DFT results

At the PET-OMAD-S (machine-learned potential) level, HfZrSn₂As₂ (space group P4mm) (remark: without LO-TO splitting) shows a top optical phonon of 229 cm⁻¹.
According to MACE-MPA-0 (machine-learned potential), NaSbO₂ (space group C2/c) (remark: without LO-TO splitting) has a top optical phonon of 560 cm⁻¹.